DFT results

Within DFT-r2SCAN, Ba2Pt4SnGe3 in P-4m2 is found to have an electrons per atom (filled shells, Ba 5p) of 6.0, a band centre from the Fermi level (filled shells, Ba 5p) of -13.22 eV, an electrons per atom (filled shells, Pt 5d) of 9.1, a band centre from the Fermi level (filled shells, Pt 5d) of -3.42 eV, an electrons per atom (filled shells, Sn 5s) of 1.5 and a band centre from the Fermi level (filled shells, Sn 5s) of -7.49 eV.